| Crystal | Space group | System | Theory | Remark | Result |
|---|---|---|---|---|---|
| Pbcn HfO2 (100) slab in vacuum (6 cation layers) | - | indexing cell 4.9 Å × 5.7 Å × 5.2 Å, HF uptake of 1 per 30 Å² per side | LDA on r2SCAN+rVV10 geometries | not checked against measurements | E_surf (mean of both faces, relative to the crystal and free HF at 0 K) 0.63 J/m^2; energy measured from the monoclinic (P21/c) bulk and a reservoir of free HF at 0 K 379.8 meV per cation; bulk energy difference ΔE, parent phase minus monoclinic (P21/c) phase 184.9 meV per cation; binding energy per adsorbed HF relative to the pristine film (negative for favorable binding) -2.771 eV |
| amorphous In-Ga-O with In:Ga = 1:2 | - | In atom (neighbours O at 2.06, 2.09, 2.10, 2.14 and 2.22 Å; nearest metal Ga at 3.13 Å; 2.52 Å from the defect) at interstitial H (charge 0; as H on metal; nearest metals Ga at 2.1 Å, Ga at 2.5 Å, In at 2.5 Å, Ga at 2.6 Å and Ga at 3.1 Å) | r2SCAN meta-GGA | a learned potential made the glass; this method's Ga and In couplings were 30 to 70% too small in two measured radicals; the isotropic part lacks core polarization; this form is never the stable one in HSE06 | A_iso(¹¹⁵In) -100 MHz; smallest-magnitude eigenvalue of the In-115 hyperfine matrix -98.0 MHz; principal value of A(¹¹⁵In) with the second-largest magnitude -100 MHz; largest-magnitude principal value of the ¹¹⁵In hyperfine tensor -101 MHz |
| tetragonal (P4mm) PbTiO3(001) sandwiched between SrO-terminated SrRuO3(001) electrodes under short-circuit conditions | - | 17 cation planes thick, ending in TiO2, cubic perovskite SrRuO3 strained to fit the film, abrupt single-domain model, with Zr in place of all the outermost cations at its top interface, at the bottom electrode | r2SCAN+rVV10 | this method missed its lab check; sensitive to spin; a band edge is near the Fermi level in r2SCAN+rVV10, so carriers may spill into the film; carriers spilled into the film in r2SCAN+rVV10, so barriers and fields reflect a pinned band edge, not the interface; includes any change in the interface's bonding | switching-induced shift of the electron injection barrier (P away from minus toward the electrode) 2.14 eV; Φ_n(P away from electrode) − Φ_n(P toward electrode), scaled to a thick film 3.13 eV; effective screening length λ_eff 0.151 Å |
| manganese at the Σ5 [001](310) symmetrical tilt grain boundary in fcc copper | - | GB solute coverage = 1.24 atoms nm⁻² | DFT (PBEsol) | the same calculation in r2SCAN missed its lab check | segregation energy at the most stable site, relative to the most stable site in bulk Cu (negative = bound) -0.39 eV |
| AlMe2Cl adsorbed on GaAs(100)-(2×2), ending in As-S pairs | - | coverage 0.78 per nm², intact | ωB97M-V//r2SCAN+rVV10 | not checked against measurements; counts from the monomer, though the vapour can be largely dimers | binding energy to the surface (negative if bound) -1.34 eV |
| Si40O70 model of amorphous SiOₓ with x = 1.75 | - | reaction Si-O + NH3 → Si-NH2 + H-O of one molecule with one Si-O bond, with the unreacted molecule near a typical 1.61 Å bond between the Si to be attacked (4 O neighbors) and the leaving O (2 Si neighbors, bond angle 142°) | r2SCAN+rVV10 | the glass is a bond-switching model; other bonds change too | Si–O distance (attacked atom to leaving atom) 1.62 Å; Si···N separation of the attacked centre and the guest molecule's N 4.88 Å; internuclear distance r from the transferred H to the N of the attacking molecule 1.02 Å; interatomic distance between the departing O and the migrating H 3.10 Å |
| quartz-type GeO2 | - | H_i-V_Ge, ground-state configuration in each charge state | HSE06 hybrid DFT | the supercell may bias an open shell's anisotropy; not checked against measurements | thermodynamic transition level ε(0/-1) relative to the valence band maximum at a hydrostatic volumetric strain of -1.5% 3.039 eV; thermodynamic transition level ε(0/-1) relative to the valence band maximum at a hydrostatic volumetric strain of +1.5% 3.052 eV; (0/-1) charge transition level above the VBM at -2% biaxial strain in the (001) plane 2.995 eV; (0/-1) charge transition level above the VBM at +2% biaxial strain in the (001) plane 3.066 eV; (0/-1) charge transition level above the VBM at -1% strain under uniaxial stress along [100], most favorable defect orientation 3.049 eV; (0/-1) charge transition level above the VBM at +1% strain under uniaxial stress along [100], most favorable defect orientation 3.038 eV |
| the gas-phase reaction SnF2Cl2 → SnFCl2 + F | - | - | PBE0-D3(BJ) | - | bond dissociation enthalpy (BDE) at 298 K 433.7 kJ/mol; ΔrS(298 K, 1 bar) 146 J/(mol K) |
| 4H-CSi | P63mc, no. 186 | W_i, 4H polytype, charge +3, spin 1/2, about Cs symmetry, nucleus: C with 4 Si at 1.89 to 2.04 Å and 1 W at 2.17 Å, 2.17 Å from the atom with the most spin, mean of 2 alike | r2SCAN on HSE06 geometries | - | net unpaired spin inside the atomic Voronoi polyhedron 0.058 electrons |
| OZn | - | N_O-Cu_Zn, charge 0, spin 1, about C1 symmetry, nucleus: Cu with 1 N at 1.82 Å and 3 O at 1.98 to 2.02 Å, part of the defect and with the most spin | PBEsol on HSE06 geometries | transition-metal guests' couplings missed their lab check; much of the isotropic part may be the PAW potential's error; the orbital term is left out, and may be large | A_iso(⁶³Cu) -3.43 MHz |
| gas-phase dissociative ionization e⁻ + Mo(CO)4(PMe3) → Mo(CO)3(PMe3)⁺ + CO + 2 e⁻ | - | - | r2SCAN-D4//ωB97X-D3(BJ) | not checked against measurements | thermodynamic energy threshold E_thr at 0 K 8.92 eV |
| La2Rh2In | P4/mbm | r2SCAN structure | r2SCAN with spin–orbit coupling + Boltzmann transport with a constant mean free path | the same calculation in r2SCAN missed its lab check | apparent carrier concentration from the magnitude of the mean Hall coefficient at 295 K 1.48 ×10²² cm⁻³; μ_H/λ at 295 K (mean free path λ in nm) 1.67 cm²/(V s) |
| Si2N2O | Cmc21 | Ti on Si's site, charge -2, spin 1, about C1 symmetry, nucleus: Ti with 1 O at 1.91 Å and 3 N at 2.05 to 2.08 Å, part of the defect and with the most spin | HSE06 hybrid DFT | transition-metal guests' couplings missed their lab check; this charge is never the stable one; the ground state is unsure; the orbital term is left out, and may be large | anisotropic HFCC b(⁴⁷Ti) in A∥ = A_iso + 2b 5.78 MHz |
| cubic O3Y2 | Ia-3, no. 206 | W_i | G0W0@r2SCAN + r2SCAN relaxation energies | a lower state may be missing; spin-orbit coupling matters here, and is left out; less sure for a partly filled d or f shell; an unsure finite-size correction; the host's gap may be too narrow; not converged with the cell's size; not checked against measurements | E(+6/+5) - E_VBM 1.67 eV |
| CuAu-I ordered As2GaIn | P-4m2, no. 115 | V_As, In and Ga in alternate (001) planes (the real alloy is mostly random), charge +1, atom: As with 2 Ga at 2.41 to 2.50 Å and 2 In at 2.64 to 2.67 Å, 4.0 Å from the defect | HSE06 ΔSCF on r2SCAN geometries | such values missed their lab check; one k-point can split like atoms by about 0.3 eV | As 3d core-level shift (CLS) referenced to the ideal bulk crystal 0.40 eV |
| the first intermediate in the aqueous cleavage of the Si-N bond of Si(NHSiH3)(NH2)2-NHSiH3 (a cluster model of silicon nitride) by acid hydrolysis with H3O⁺ | - | 3 further explicit waters, etchant at 1 mol/L, associative path; at this point: adduct | B3LYP-D4/C-PCM | - | Si(central)–N(leaving) bond length 1.729 Å; interatomic distance between Si and O in the new bond 1.907 Å; entering group–reaction centre–leaving group bond angle 89 ° |
| alpha-quartz O2Si | P3221, no. 154 | Ge_Si-As_Si, charge 0, spin 1/2, about C1 symmetry, nucleus: O with 2 Si at 1.60 Å, 4.22 Å from the atom with the most spin | r2SCAN on HSE06 geometries | this charge is never the stable one; in a test radical the isotropic part was over 25% off the all-electron value | isotropic hyperfine parameter a for ¹⁷O -7.67 MHz; uniaxial hyperfine constant b of the oxygen-17 nucleus (A∥ = a + 2b) -2.33 MHz |
| lanthanum-doped ZrO2 in the polar Pca2_1 phase, La on 6.25% of cation sites with compensating V_O on 1.56% of O sites | - | (001) layer biaxially strained by -1%, one Zr30La2O63 quasirandom cell, no configurational averaging | DFT-LDA | not checked against measurements | a-axis lattice constant 5.187 Å; lattice constant b 4.991 Å; c 5.114 Å |
| CH3N(CH3)CH2C(CH3)O adsorbate on the Al/Ni-terminated NiAl(110) facet | - | - | detailed balance with unit sticking on rev-vdW-DF2 | this method missed its lab check on binding energies | log10 k_des (s⁻¹) at 200 °C 4.2; log10 k_des (s⁻¹) at 300 °C 7.0; log10 k_des (s⁻¹) at 400 °C 8.9 |
| Si | - | Y_Si, ground-state configuration in each charge state | r2SCAN meta-GGA | - | E(0/-1) - E_VBM 0.34 eV; shift per unit pressure of the (0/-1) defect level measured from the valence band edge, E_T − E_V -13 meV/GPa; pressure derivative of the (0/-1) level depth below the conduction-band minimum -5 meV/GPa |
| amorphous InGaZnO4 with OH (rearranged, 3.4 HF adsorbed per nm²) | - | removal of one surface atom as GaF3(g), 1.16 nm² supercell | rev-vdW-DF2//r2SCAN+rVV10 | not checked against measurements; a rebuilt layer, which a real surface needn't reach; an upper bound; one patch of a glass that a learned potential made | ΔE_removal at the most favorable site found, with any ligands drawn from the surface 4.06 eV |
| the aqueous cleavage of the Si-O bond of Si(OH)-O at a corner of the cage Si4O6, whose other corners bear H (a cluster model of SiO2) by F⁻ | - | 3 further explicit waters, etchant at 1 mol/L, associative path | LC-ωPBE-D3(BJ)/SMD//B3LYP-D4 | this method missed its lab check; the change with temperature is unreliable | log10 of the per-bond transition state theory rate in s⁻¹ at 80 °C in 1 M etchant 5.3 |
| Si(001) with an overlayer of HfSiO4 | - | mean line of the regular Hf atoms inside the amorphous HfSiO4 in a stack | PBEsol ΔSCF on HSE06 geometries | one small model of the interface | difference of the Hf 4f binding energy from that of gaseous HfF4 (the solid's counted from the valence band maximum of Si, and the gas's from the vacuum level) -7.85 eV |
| Te-doped InAs (F-43m, 6.25% of As sites substituted, 1.1×10²¹ cm⁻³) | - | non-SOC calculation, ordered array of charge-neutral dopants, undoped r2SCAN+rVV10 cell parameters | r2SCAN meta-GGA | not checked against measurements | ε_F − ε_c for rigid undoped-host bands at matched electron concentration 1.450 eV; electronic density of states at E_F from the undoped band structure, rigidly filled with the same number of conduction electrons 5.3e+21 per eV per cm³ |
| I adatoms on the Ni-terminated (100) surface of δ-Ni2Si (axes b < a < c) | - | supercell area of 1.05 nm² | rev-vdW-DF2 | not checked against measurements | E_form per adsorbate (mean, 6.7 nm⁻², I2(g) reference) -1.49 eV; E_form per adsorbate (mean, 7.6 nm⁻², I2(g) reference) -1.44 eV |
| Al-decorated O vacancy (2 adjacent Hf replaced with 2 Al) in the vicinity of the a-HfO2-on-a-In2O3 interface | - | in the amorphous HfO2, 0.0 Å away from interface 1 | HISS | one site in one model; the defect moves or rebonds away from this site; a nearby site is lower; a lower state of another sort isn't counted; the same calculation in HSE06 missed its lab check | (+2/0) charge transition level above the VBM of amorphous In2O3 2.28 eV |
| H-loss step CH2NH2* → CHNH2* + H* on the ScSi(010) slab (Sc/Si-terminated, bulk cell edges c < a < b) | - | - | RPBE//rev-vdW-DF2 | not checked against measurements | reaction energy E_rxn, non-interacting separate adsorbates 0.84 eV |
| Al(111) with its terrace covered by 3.6 Br per nm² | - | etch step *AlBr + *Br → AlBr2(g) (the Al is an adatom, and takes Br from the terrace), 1.10 nm² supercell | r2SCAN+rVV10 | not checked against measurements; another form of the site takes a further ligand with no barrier; the saddle may be that of another motion | E_TS − E_IS 0.08 eV; backward barrier from the adsorbed product state 0.45 eV |
| gas-phase reaction Si(NMe2)3(acac) → Si(NMe2)3 + acac | - | acac: acetylacetonato | a collision-limit estimate on ωB97M(2)//PBE0-D3(BJ) | not checked against measurements | log10(k∞,max/s⁻¹) at 200 °C -26.1; log10(k∞,max/s⁻¹) at 300 °C -17.9; log10(k∞,max/s⁻¹) at 400 °C -12.1 |
| reaction cyclo[C(CH2CH3)(Si)CHCHCHCH]* → (EtCp)* + Si* on Si-terminated IrSi(011) (axes b < a < c) | - | - | rev-vdW-DF2 | - | stretched C-Si bond length in the TS geometry (bond breaking) 2.78 Å; transition-state imaginary-mode wavenumber with immobile slab atoms, sign dropped 138 cm^-1; net atomic Bader charges summed over the adsorbate in the transition state -0.10 e; ZPE correction to the forward barrier -0.05 eV |
| transition state of the gas-phase reaction HfCp2Cl2 + cyclo[CH2SiH2CH2SiH2] → Hf(CH2SiH2CH2SiH2Cl)Cp2Cl | - | singlet path; second reactant: a molecular model of a carbosilane ring of two Si; surface modeled: a low-k organosilicate | ωB97X-D3(BJ) | another of the model's groups binds in the highest saddle, which may lie too low | imaginary frequency ν‡ (absolute value) 249 cm^-1; Hf–H bond length (additional bond between the reactants) 2.32 Å; Mayer bond order for the additional inter-reactant Hf-H bond 0.15; net Hirshfeld charge on the first reactant moiety 0.15 e |
| amorphous In-Zn oxide (In:Zn = 1:5) | - | In atom (bonded to 5 O; 3.93 Å from the defect) at an O vacancy holding one H (charge -1; as H on metal; the missing O was bonded to 1 In and 3 Zn; nearest metals Zn at 1.8 Å, Zn at 2.2 Å, In at 2.3 Å, Zn at 2.5 Å and Zn at 3.1 Å) | r2SCAN meta-GGA | such values missed their lab check, which had only other elements; a learned potential made the glass; it may ionize in a larger cell; metals trap two of the electrons, and in HSE06 such forms are almost never as stable as charge +1 | ¹¹⁵In nuclear quadrupole coupling constant (C_Q) 225 MHz; η (EFG) 0.75 |